Simulation summary

[HSE] ZrZn₃ (P6₃/mmc, No. 194), scandium at the zirconium position, 1 in 6 (remark: doubtful: it includes the strain energy of another functional's geometry): substitution energy E_sub = -0.1 eV
[LDA] ordered In₀.₆₂₅Al₀.₃₇₅Sb (Amm2, No. 38), tin at the antimony position (site 4 of 6), 1 in 16: substitution energy E_sub = 0.8 eV